Calculated properties

r²SCAN+rVV10 gives tetragonal La3AsP2 (I4/mmm) a states at the Fermi level of 0.019 per eV per atom.

r2SCAN gives monoclinic BaMg3Ge2 (C2/m) a states at the Fermi level of 0.32 per eV per atom.

r2SCAN predicts that Zr5Zn3 (Cmmm) has a states at the Fermi level of 0.74 per eV per atom.

r2SCAN gives Mg8AgSn2 (C2/m) a states at the Fermi level of 0.32 per eV per atom.

r2SCAN gives orthorhombic Ba3Pd3In (Cmcm) a states at the Fermi level of 0.72 per eV per atom.

r2SCAN gives tetragonal MnPtZn2 (I4/mmm) a states at the Fermi level of 0.25 per eV per atom.

r2SCAN gives Sc2InC (P63/mmc) a states at the Fermi level of 0.26 per eV per atom.

r2SCAN predicts that hexagonal CaCuGe (P63/mmc) has a states at the Fermi level of 0.49 per eV per atom.

r2SCAN predicts that orthorhombic AgZn5Al2 (Pbam) has a states at the Fermi level of 0.29 per eV per atom.

r2SCAN gives orthorhombic MgZr3NiIr2Al2 (Amm2) a states at the Fermi level of 0.57 per eV per atom.

r2SCAN predicts that monoclinic Ba4Sr3Ca2 (C2/m) has a states at the Fermi level of 0.61 per eV per atom.

r2SCAN gives ScRhZn (P-62m) a states at the Fermi level of 0.67 per eV per atom.

r²SCAN+rVV10 predicts that GeNbS3 (Pnma) has a states at the Fermi level of 0.40 per eV per atom.

r²SCAN+rVV10 predicts that rhombohedral Ba4SrLa3Te8 (R-3m) has a states at the Fermi level of 0.43 per eV per atom.

r2SCAN predicts that Sc8Fe2Rh (C2/m) has a states at the Fermi level of 0.74 per eV per atom.

r2SCAN predicts that tetragonal MnRhIr2 (P4/mmm) has a states at the Fermi level of 0.94 per eV per atom.